Simulation summary

Q: What does vdW-DF-cx give for 4H-Au (space group P63/mmc) (remark: doubtful: the k-mesh, or the interpolation on it, may be too coarse)?
A: The density of electronic states g(E) within roughly 0.2 eV on either side of the Fermi level is 0.294 states/eV per atom.

Q: What does r2SCAN give for Re<sub>3</sub>B (space group No. 63) (at 6 GPa)?
A: The density of electronic states g(E) within roughly 0.2 eV on either side of the Fermi level is 0.518 states/eV per atom.

Task: estimate the LDA result for Co<sub>4</sub>ZrCaSi<sub>4</sub> (space group No. 12) (ε_[010] = -0.75%, uniaxial) (remark: doubtful: the average over energy may be far from the value at the Fermi level itself, and can even change the other way).
Answer: density of electronic states g(E) within roughly 0.2 eV on either side of the Fermi level 0.553 states/eV per atom

Task: estimate the LDA result for Al<sub>2</sub>In<sub>2</sub>PSb<sub>3</sub> (space group No. 160) (lattice fixed to that of In<sub>2</sub>Al<sub>2</sub>AsSb<sub>3</sub>).
Answer: density of electronic states g(E) within roughly 0.2 eV on either side of the Fermi level 0.051 states/eV per atom